Q: What does RPBE//r2SCAN+rVV10 give for the etch reaction 1/2 Y2O3(s) + 3 HCl(g) + TMEDA(g) → YCl3(TMEDA)(g) + 1.5 H2O(g) (TMEDA = tetramethylethylenediamine) of Y2O3 bulk phase in Ia-3 (remark: only r2SCAN+rVV10 has a lab check's verdict)?
A: The overall reaction energy per atom removed is -1.35 eV.

Task: estimate the B2GP-PLYP-D3(BJ)//ωB97X-D3(BJ) result for the gas-phase dissociation SiH2(OMe) → SiH2 + OCH3 (remark: not checked against measurements).
Answer: energy required to break the bond at T = 0 K 3.80 eV